Computed values

1. gaseous NbCl4(OSiMe3): PBE0-D3(BJ) minimum Nb-Cl distance from the central atom to a ligand 2.296 Å, longest center-to-ligand Nb-Cl distance 2.347 Å, r(Nb-O) between the central atom and the ligand 1.795 Å, IAO atomic charge at the Nb center 1.44 e, Bader charge of the central Nb atom 2.57 e